Calculated properties

[r2SCAN meta-GGA] La₂GaGe₃ (Fmmm, #69): average volume per atom = 23.8 Å^3/atom
[r2SCAN+rVV10] BiAtCl₄ (C2/c, #15): average volume per atom = 39.3 Å^3/atom
[r2SCAN meta-GGA] Ba₂PdAu₇ (P4̄m2, #115): average volume per atom = 23.6 Å^3/atom
[r2SCAN meta-GGA] GdCoSi₂ (Cmcm, #63): average volume per atom = 16.3 Å^3/atom